We ran PBEsol on Cr3ZrN4 (Cmmm, no. 65) (pressurized to 9 GPa) and found that its magnetic moment per atom is 0.94 μB/atom.